ordered TaAs1.25P0.75 (P1); r²SCAN; mean atomic volume: 17.2 Å³ per atom
Y3ZrSn2 (P-4m2), on the lattice of Sc3ZrSn2; r²SCAN; electronic DOS in a window of about ±0.2 eV centered on the Fermi energy: 0.713 states/eV per atom
wurtzite magnesium telluride; GGA-PBEsol; lattice thermal conductivity (κxx + κyy + κzz)/3 at room temperature: 8.190 W/mK; lattice thermal conductivity perpendicular to the c axis at room temperature: 7.779 W/mK; phonon thermal conductivity along the c-axis at room temperature: 9.014 W/mK; orientation-averaged phonon thermal conductivity at room temperature for isotopically pure material: 8.414 W/mK
RbAgTe (P-6m2); GGA-PBEsol; bulk modulus: 27 GPa
La3Zn2Si (P4/mmm); SG4; electronic DOS in a window of about ±0.2 eV centered on the Fermi energy: 0.949 states/eV per atom
TeAsBr (P63mc); DFT-LDA; lowest optical-branch frequency at the BZ center (negative for an imaginary mode): 26.80 cm-1
Ca2MgF6 (I4/mmm); r²SCAN (remark: without LO-TO splitting); highest phonon wavenumber at q = 0 (without LO–TO splitting): 650 cm-1
IrCu3Ag2 (P-3m1); HSE; formation energy per atom: 0.12 eV per atom
Ga2InNSb2 (Imm2); GGA-PBEsol; Debye temperature (elastic): 269.9 K
Si (C2/m); r²SCAN; lowest optical-branch frequency at the BZ center (negative for an imaginary mode): 98.71 cm-1; lattice thermal conductivity (κxx + κyy + κzz)/3 at room temperature: 63.20 W/mK; orientation-averaged phonon thermal conductivity at room temperature for isotopically pure material: 65.77 W/mK; vs measured: Si (diamond cubic, Fd-3m): thermal conductivity = 150 W/(m K) (300 K)
BaLaAg2Sn2 (P-3m1); GGA-PBEsol (remark: without LO-TO splitting); highest phonon wavenumber at q = 0 (without LO–TO splitting): 154 cm-1
anatase (titania); PET-MAD-S 1.6 (machine-learned potential); lattice thermal conductivity (κxx + κyy + κzz)/3 at room temperature: 8.838 W/mK; orientation-averaged phonon thermal conductivity at room temperature for isotopically pure material: 8.863 W/mK; vs measured: TiO2 (anatase, I41/amd): thermal conductivity = 5.7 W/(m K) (300 nm polycrystalline sputtered film, through-thickness, electrical conductivity below 3 S/m, pulsed light heating thermoreflectance)